Simulation summary

FePtNi<sub>2</sub> (space group Pmmm), biaxially strained by -1.2% in the (001) plane / PET-OMat-S (machine-learned potential) / average volume per atom: 12.2 Å3/atom
ordered Sb<sub>2</sub>Se<sub>2.5</sub>S<sub>0.5</sub>, sheet, ε<sub>yy</sub> = +1.6%, other strain components zero, y in-plane and ⊥ shortest lattice vector / r2SCAN meta-GGA / electron affinity χ: 4.60 eV